{"compound": "GeSi4C", "space_group": "P3m1", "system": "neutral Si vacancy (site 2 of 4), 24-atom cell, from the pure elements", "method": "GGA-PBE", "remark": "doubtful: it includes the strain energy of another functional's geometry", "formation enthalpy [eV]": 3.13}
{"compound": "ZnZr2(100) surface", "space_group": "I4/mmm", "system": "t_film = 6.6 Å", "method": "r²SCAN", "remark": "doubtful: it includes the strain energy of another functional's geometry", "surface formation energy [J/m^2]": 1.88}
{"compound": "MoTiN", "space_group": "I4_1md", "method": "PET-OMat-S (machine-learned potential)", "B_0 [GPa]": 203}
{"compound": "Li4NI", "space_group": "R-3m", "system": "neutral H interstitial defect (H_i), 24-atom cell, μ_i = μ_i(pure element)", "method": "GGA-PBE", "formation enthalpy [eV]": 0.54}
{"compound": "HfSiO4 (hafnium(IV) silicate)", "space_group": "I4_1/amd", "system": "(110) surface, t_film = 9.3 Å", "method": "PW91", "remark": "doubtful: it includes the strain energy of another functional's geometry", "surface formation energy [J/m^2]": 1.20}
{"compound": "W2Pt4NiSi5", "space_group": "Pm", "method": "GGA-PBEsol", "electronic density of states near the Fermi level (within about 0.4 eV) [states/eV per atom]": 0.441}
{"compound": "SnGeO4(110) surface", "space_group": "I4_1md", "system": "t_film = 4.7 Å", "method": "HSE", "computed band gap [eV]": 3.51}
{"compound": "pyrite-type silicon diphosphide(001) surface", "space_group": "Pa-3", "system": "t_film = 11.4 Å", "method": "PET-MAD-S 1.6 (machine-learned potential)", "surface formation energy [J/m^2]": 0.58}
{"compound": "Mg2SeTe", "space_group": "Pmn21", "method": "PET-MAD-S 1.6 (machine-learned potential)", "ΔE_f [eV per atom]": -1.26}
{"compound": "SnPb4MgSe6", "space_group": "P2/m", "method": "DFT-LDA", "mean atomic volume [Å3/atom]": 26.6}
{"compound": "WTa", "system": "slab model of the (100) surface, about 8 Å thick, with titanium in place of the outermost tantalum", "method": "GGA-PBE", "electronic density of states near the Fermi level (within about 0.2 eV) [states/eV per atom]": 1.273}
{"compound": "ZnCdSSe", "space_group": "P3m1", "method": "GGA-PBE", "ΔE_f [eV per atom]": -0.67}
{"compound": "rutile VO2", "space_group": "P42/mnm", "system": "(100) surface, 6.8 Å film", "method": "GGA-PBEsol", "electronic density of states near the Fermi level (within about 0.2 eV) [states/eV per atom]": 0.422, "spin polarization near the Fermi level [%]": 81.22, "largest atomic spin magnetic moment [μB]": 1.418}
{"compound": "In2AuNi3(100) surface", "space_group": "I4mm", "system": "t_film = 7.8 Å", "method": "MACE-MPA-0 (machine-learned potential)", "surface formation energy [J/m^2]": 1.06}
{"compound": "ZnSn7O8", "space_group": "Pmm2", "method": "r²SCAN+D3(BJ)", "ΔE_f [eV per atom]": -1.39}
{"compound": "InGaAl2N4", "space_group": "I-4", "system": "(100) surface, 4.6 Å film", "method": "HSE06@PBE", "CBM depth below vacuum [eV]": 4.00}
{"compound": "Ta3Ge4Si2(001) surface", "space_group": "C2", "system": "t_film = 20.0 Å", "method": "GGA-PBEsol", "surface formation energy [J/m^2]": 2.27}
{"compound": "GeSi3O8", "space_group": "C2/m", "method": "GGA-PBEsol", "computed largest energy gap near the Fermi level [eV]": 3.870, "computed gap between the highest occupied and lowest unoccupied levels [eV]": 3.870}
{"compound": "Bi3SbS3Te3", "system": "neutral vacant S site (Va_S) (next to 5 Bi and 1 Sb) in a sheet, 20-atom cell, μ_i = μ_i(pure element)", "method": "RPBE", "formation enthalpy [eV]": 1.72}
{"compound": "Al2SeS", "space_group": "P3m1", "method": "MACE-MPA-0+D3(BJ) (machine-learned potential)", "ΔE_f [eV per atom]": -0.77}
{"compound": "Ti3ZrS7O", "space_group": "Cm", "method": "GGA-PBEsol", "avg. distance from O to its 3 NNs [angstrom]": 1.999, "avg. distance from S to its 3 NNs [angstrom]": 2.469}
{"compound": "rock-salt TiN", "space_group": "Fm-3m", "system": "Sn substituting for Ti, 1 in 16", "method": "GGA-PBE", "remark": "doubtful: it includes the strain energy of another functional's geometry", "substitution energy E_sub [eV]": 7.19}
{"compound": "WTe2 (tungsten(IV) telluride)", "space_group": "R3m", "method": "rVV10", "mean atomic volume [Å3/atom]": 26.8}
{"compound": "GaInS2", "space_group": "R3m", "system": "free-standing 2D crystal, 2-layer-thick film", "method": "PBEsol+D3", "remark": "doubtful", "ionization potential [eV]": 6.36}
{"compound": "Ti3Nb2N5", "space_group": "I4/mmm", "method": "GGA-PBE", "electronic density of states near the Fermi level (within about 0.2 eV) [states/eV per atom]": 0.389}
{"compound": "Z phase (CrNbN)", "method": "GGA-PBE", "lattice parameter a [angstrom]": 3.022, "c lattice constant [angstrom]": 7.366, "observed": "a = 3.037, c = 7.391 Å (Z-phase)"}
{"compound": "Sn4TeS3Se4", "space_group": "P3m1", "system": "free-standing 2D crystal, layer number N = 1", "method": "PBE+D3(BJ)", "cleavage energy E_cl [J/m^2]": 0.36}
{"compound": "Al2AsPO8", "space_group": "I-4", "method": "PBE+D3", "mixing energy relative to AlAsO4 and AlPO4 in the I-4 structure [meV atom⁻¹]": 1.557}
{"compound": "NaO3Cl(001) surface", "space_group": "P2_1/m", "system": "t_film = 6.2 Å", "method": "vdW-DF-C09", "ionization potential [eV]": 6.63}
{"compound": "PtCo", "system": "slab model of the (110) surface, about 11 Å thick, with aluminum in place of the outermost platinum", "method": "GGA-PBEsol", "mean NN distance [angstrom]": 2.551, "separation of the outermost nuclei along the surface normal [angstrom]": 9.178, "distance from a substituted site to the nearest host atom in the film [angstrom]": 2.562}
{"compound": "InGaSSe", "space_group": "P3m1", "method": "PBE0@PBE", "computed band gap [eV]": 2.03}
{"compound": "AlIn2P3(010) surface", "space_group": "Cc", "system": "t_film = 12.2 Å", "method": "DFT-LDA", "remark": "doubtful: it includes the strain energy of another functional's geometry", "surface formation energy [J/m^2]": 0.95}